DFT results

When undoped ZrS3 (ZrSe3 type, P21/m) is measured, the optical gap is 2.2 eV (optical absorption).
Task: estimate the DFT-HSE06 result for Mn substituting for S (site 1 of 3) in ZrS3 (P21/m) (1 in 24).
Answer: theoretical widest gap near the Fermi level 0.479 eV, theoretical gap between filled and empty levels 0.000 eV and largest spin moment on one atom 4.383 μB

Task: estimate the DFT-PBEsol result for the (11-20) surface of MgCd2Hg2Te5 (R3m) (6.9 Å film).
Answer: electron affinity 3.90 eV